crystal	space group	functional	result
Cs2ZnHfS4 (cesium zinc hafnium sulfide)	Fddd, orthorhombic	r²SCAN+rVV10	minimum Zn–S interatomic distance 2.36 Å; minimum Hf–S interatomic distance 2.38 Å; minimum Cs–S interatomic distance 3.67 Å
HfNbRu2	P4/mmm	r2SCAN	on-site magnetic moment m_Ru 0.13 Bohr magnetons
Cr-Rh-Pd compound Cr2Rh6Pd	C2/m, monoclinic	r2SCAN	average Bader volume of Cr 9.9 Å^3; average Bader volume of Rh 15.0 Å^3; average Bader volume of Pd 15.1 Å^3
Y4GeSiC	Cmcm, orthorhombic	r2SCAN	volume per atom 23.7 Å³ per atom